Computed values

Task: estimate the SevenNet-0 (machine-learned potential) result for Ga3AlP2As2 (space group Fmm2).
Answer: elastic Debye temperature 324.7 K

Task: estimate the MACE-MPA-0 (machine-learned potential) result for Mg2Cu2HfSiO8 (space group C2/m).
Answer: elastic Debye temperature 473.5 K

Task: estimate the HSE06 result for LaAl (space group Cmcm, #63).
Answer: elastic Debye temperature 295.2 K

Q: What does r2SCAN give for Au4Cu2Zn3 (space group C2/m, #12)?
A: The elastic Debye temperature is 193.5 K.

Q: What does PBEsol give for Ti2TaCo3 (space group Imma, #74)?
A: The elastic Debye temperature is 384.7 K.

Q: What does PBEsol give for Cu2AlTeSe2 (space group Cmc2_1, #36)?
A: The elastic Debye temperature is 228.7 K.

Task: estimate the MACE-MPA-0 (machine-learned potential) result for ZnCdSn2As4 (space group P1, #1).
Answer: elastic Debye temperature 208.2 K

Task: estimate the PBEsol result for SrCoGe2O6 (space group C2/c).
Answer: elastic Debye temperature 414.2 K

Task: estimate the r2SCAN result for Y4SiPTe2 (space group P2/m).
Answer: elastic Debye temperature 330.8 K

Q: What does PBEsol give for Pd5Se (space group P-1, #2)?
A: The elastic Debye temperature is 266.8 K.

Task: estimate the PBEsol result for Mg2Pt3Pd8 (space group P-1, #2).
Answer: elastic Debye temperature 307.1 K

Q: What does PBEsol give for Fe2CoGe (space group F-43m)?
A: The elastic Debye temperature is 464.4 K.

Q: What does PET-OMat-S (machine-learned potential) give for Y5W2S12 (space group C2/m)?
A: The elastic Debye temperature is 289.9 K.

Task: estimate the PBEsol result for K3CdH5 (space group I4/mcm).
Answer: elastic Debye temperature 282.7 K

Task: estimate the r2SCAN result for Nb4Co5NiAl2 (space group Amm2, #38).
Answer: elastic Debye temperature 467.5 K

Q: What does PBEsol give for Y2SeSTe (space group Imm2)?
A: The elastic Debye temperature is 239.1 K.

Task: estimate the r2SCAN result for MnCoSi2 (space group C2/m, #12).
Answer: elastic Debye temperature 652.5 K

Q: What does PBEsol give for HfRu6Zn (space group P-6m2, #187)?
A: The elastic Debye temperature is 360.9 K.

Task: estimate the r2SCAN result for Mg3NiO4 (space group Cmmm).
Answer: elastic Debye temperature 845.2 K

Q: What does PBEsol give for Sr3Bi2O (space group Cmcm, #63)?
A: The elastic Debye temperature is 190.2 K.

Task: estimate the r2SCAN result for TaNbRu (space group Fmm2, #42).
Answer: elastic Debye temperature 304.1 K

Task: estimate the PBEsol result for BiAlB2O6 (space group C2, #5).
Answer: elastic Debye temperature 282.1 K

Q: What does r2SCAN give for Sr2IrPtSn4 (space group Amm2, #38)?
A: The elastic Debye temperature is 214.2 K.

Q: What does PBEsol give for VIrRh4 (space group Cmmm)?
A: The elastic Debye temperature is 503.3 K.